DFT results

compound & case & method & remark & result \\
\hline
free pair of neutral zinc and xenon atoms & lowest electronic state found, spin-unrestricted & scalar-relativistic ωB97M-V & unlike r2SCAN's & 2M_S at R = 0.6 Å 2; 2M_S at R = 0.7 Å 0.00 \\
an isolated pair of neutral Fe and Hg atoms & lowest electronic state found, spin-unrestricted & scalar-relativistic Hartree-Fock & unlike r2SCAN's & 2M_S at R = 1.4 Å 6; 2M_S at R = 1.5 Å 6; 2M_S at R = 1.6 Å 6; 2M_S at R = 1.8 Å 6; 2M_S at R = 2 Å 6 \\
free pair of neutral ruthenium and gold atoms & lowest electronic state found, spin-unrestricted & scalar-relativistic r²SCAN & spin-contaminated, so the true ground state's may differ & 2M_S at R = 0.45 Å 3 \\
free pair of neutral oxygen and silicon atoms & lowest electronic state found, spin-unrestricted & scalar-relativistic LDA & unlike r2SCAN's & 2M_S at R = 0.1 Å 2 \\
free pair of neutral lithium and magnesium atoms & lowest electronic state found, spin-unrestricted & scalar-relativistic r²SCAN & - & 2M_S at R = 1.2 Å 1; 2M_S at R = 1.3 Å 1; 2M_S at R = 1.4 Å 1; 2M_S at R = 1.5 Å 1; 2M_S at R = 1.6 Å 1; 2M_S at R = 1.8 Å 1 \\
free pair of neutral aluminum and gallium atoms & lowest electronic state found, spin-unrestricted & scalar-relativistic Hartree-Fock & unlike r2SCAN's & 2M_S at R = 0.7 Å 2 \\
free pair of neutral boron and germanium atoms & lowest electronic state found, spin-unrestricted & scalar-relativistic r²SCAN & - & 2M_S at R = 0.35 Å 1; 2M_S at R = 0.4 Å 1; 2M_S at R = 0.45 Å 1; 2M_S at R = 0.5 Å 1; 2M_S at R = 0.6 Å 1; 2M_S at R = 0.7 Å 1 \\
free pair of neutral potassium and barium atoms & lowest electronic state found, spin-unrestricted & scalar-relativistic r²SCAN & - & 2M_S at R = 1.4 Å 3; 2M_S at R = 1.5 Å 1; 2M_S at R = 1.6 Å 1; 2M_S at R = 1.8 Å 1; 2M_S at R = 2 Å 1; 2M_S at R = 3.75 Å 1 \\
free pair of neutral xenon and tantalum atoms & lowest electronic state found, spin-unrestricted & scalar-relativistic r²SCAN & - & 2M_S at R = 0.4 Å 1; 2M_S at R = 0.45 Å 1; 2M_S at R = 0.6 Å 1; 2M_S at R = 0.7 Å 1; 2M_S at R = 0.8 Å 1; 2M_S at R = 0.9 Å 1 \\
free pair of neutral cobalt and rubidium atoms & lowest electronic state found, spin-unrestricted & scalar-relativistic r²SCAN & - & 2M_S at R = 0.7 Å 2; 2M_S at R = 0.8 Å 0.00; 2M_S at R = 0.9 Å 0.00; 2M_S at R = 1 Å 0.00; 2M_S at R = 1.1 Å 0.00; 2M_S at R = 1.2 Å 0.00 \\
free pair of neutral lanthanum and thallium atoms & lowest electronic state found, spin-unrestricted & scalar-relativistic r²SCAN & - & 2M_S at R = 0.9 Å 4; 2M_S at R = 1.1 Å 0.00; 2M_S at R = 1.2 Å 0.00; 2M_S at R = 1.3 Å 0.00; 2M_S at R = 1.4 Å 0.00; 2M_S at R = 1.5 Å 0.00 \\
free pair of neutral zinc and gallium atoms & lowest electronic state found, spin-unrestricted & scalar-relativistic r²SCAN & - & 2M_S at R = 2 Å 1; 2M_S at R = 2.2 Å 1; 2M_S at R = 2.4 Å 1 \\